{"compound": "NaSrGaF₆", "space_group": "P312, #149", "method": "PBEsol", "Hill-averaged shear modulus GH [GPa]": 25.22, "VRH-averaged elastic modulus E [GPa]": 65.98, "C11 [GPa]": 91.79, "C12 [GPa]": 46.26, "C13 [GPa]": 43.69}